First-principles data

With PBEsol, we obtain for a two-dimensional structure of MoReSe3S a work function of 4.28 eV.

With PET-OMAD-S (machine-learned potential), we obtain for HfZrGe2O8 (P2) a volume of 10.7 Å³ per atom.

With PBE, we obtain for PtAsCu6 (Fm-3m) a density of states at the Fermi level of 0.384 states/eV per atom, a shear modulus (Hill average) of 42.99 GPa, a Young's modulus (Hill average) of 117.3 GPa, an elastic constant C11 of 179.8 GPa, an elastic constant C12 of 126.0 GPa and an elastic constant C44 of 58.86 GPa.

Calculations on cubic Ba2BiTaO6 with PBE yield a volume of 16.4 Å³ per atom.

Calculations on ZrMo3N4 (P-3m1) with LDA yield a calculated band gap of 0.00 eV.

Calculations on InGaO3 (R32) with PBEsol (remark: doubtful) yield a hole mass (harmonic mean over directions) of 2.027 m_e.

With PBEsol, we obtain for In4GaAl2P7 (R3m) (under uniaxial strain of -3% in the [0001] direction) a hole mass (harmonic mean over directions) of 0.221 m_e, an energy relative to the unstrained cell of 8.186 meV/atom and a uniaxial stress, positive in tension of -3.700 GPa.

With PBEsol, we obtain for Ga5AlSb6 (P3m1) (-1.5% biaxial strain in the (11-20) plane) a volume of 28.1 Å³ per atom.

Calculations on SnSi2CGe2 (Imm2) (under uniaxial strain of +0.8% in the [010] direction) with PBE yield a volume of 19.9 Å³ per atom.

With MACE-MPA-0 (machine-learned potential), we obtain for Cr2AlVSe6 (R3) an elastic constant C44 of 34.96 GPa, a Poisson's ratio (Hill average) of 0.218, a longitudinal speed of sound in a polycrystal of 4.370 km/s, a transverse speed of sound in a polycrystal of 2.625 km/s and an elastic Debye temperature of 315.3 K.

With mBJ, we obtain for Zn5Se2Te3 (I-4m2) a calculated band gap of 2.17 eV.

Calculations on Zn3S2Te (P3m1) with SevenNet-0 (machine-learned potential) yield a shear modulus (Hill average) of 20.18 GPa, a Young's modulus (Hill average) of 54.49 GPa, an elastic constant C11 of 91.21 GPa, an elastic constant C12 of 47.72 GPa, an elastic constant C13 of 41.46 GPa and an elastic constant C33 of 102.3 GPa.

With PET-OMat-S (machine-learned potential), we obtain for Mo3Ni3Ge2Si (P-6) (remark: without LO-TO splitting) a highest zone-center phonon frequency of 378 cm⁻¹.

Calculations on Rb2WO4 (C2/m) (+2.25% biaxial strain in (001), no Poisson relaxation) with PBEsol yield a mean distance to the nearest neighbour of 2.082 Å, a shortest distance from O to its first shell of neighbours of 1.785 Å and a longest distance from O to its first shell of neighbours of 1.786 Å.

With LDA (VWN), we obtain for 3R-TaS2 a density of states within about 0.2 eV of the Fermi level of 0.745 states/eV per atom and a mean Fermi velocity of 2.778 10⁵ m/s.

With GFN1-xTB (tight binding), we obtain for 2H-MoSe2 (P63/mmc) (at 1 GPa) (remark: doubtful: it relaxed to a cell whose proportions differ from the given one's by over 8%) a bulk modulus of 50 GPa. When MoSe2 (P63/mmc) at ambient pressure is measured, the bulk modulus is 45.7 GPa.

Calculations on ZrTi4N5 (I4/m) (-2.4% uniaxial strain along [100]) with PBE yield a lattice constant c of 4.363 Å, a density of 5.842 g/cm³, a mean distance to the nearest neighbour of 2.088 Å, a shortest distance from Ti to its first shell of neighbours of 2.047 Å, a longest distance from Ti to its first shell of neighbours of 2.183 Å and a mean transverse strain of 0.506 %.

Calculations on CuGaSeTe (Cc) (+1% equibiaxial strain in (100)) with PET-OMAD-S (machine-learned potential) yield an energy relative to the unstrained cell of 1.764 meV/atom and a mean in-plane stress, positive in tension of 1.141 GPa.

Calculations on a two-dimensional structure of HfSn3S8 with rSCAN yield a calculated band gap of 1.18 eV.

Calculations on La2GeI2 (R-3m) with MACE-MPA-0+D3(BJ) (machine-learned potential) yield a shear modulus (Hill average) of 12.86 GPa, a Young's modulus (Hill average) of 33.18 GPa, an elastic constant C11 of 53.52 GPa, an elastic constant C12 of 18.00 GPa, an elastic constant C13 of 12.36 GPa and an elastic constant C33 of 45.81 GPa.

Calculations on Mo8Se3Te (P3m1) with PET-OMAD-S (machine-learned potential) (remark: doubtful: it includes the strain energy of another functional's geometry) yield a formation energy of 0.23 eV per atom.

With PBEsol, we obtain for Ga5P2As2Sb (Cm) (-3% biaxial strain in the (001) plane) a volume of 21.8 Å³ per atom.

Calculations on GeSiO4 (Pmn21) (+3% shear strain between [001] and [100]) with LDA yield a hole mass (harmonic mean over directions) of 1.265 m_e.

With r²SCAN, we obtain for HfMoN2 (P-3m1) a mean Fermi velocity of 3.732 10⁵ m/s.